Simulation summary

formula  functional  electron barrier from the first layer into the second [eV]  hole barrier from the first layer into the second [eV]  calculated first layer's gap [eV]  calculated second layer's gap [eV]  experiment
junction between aluminum antimonide and gallium antimonide (substrate: InAs(001))  HSE06 + SOC  -0.363  -0.446  1.42  0.610  the interface of GaSb with AlSb: conduction band offset 0.5 eV (AlSb's edge is the higher, superlattice), valence band offset 0.39 eV (in size, (100) face, AlSb on GaSb(100), photoemission)
junction between InAsP (12.5% P) and InAsP (87.5% P) (substrate: InAs(001))  HSE06 + SOC  0.348  0.172  0.382  0.902  -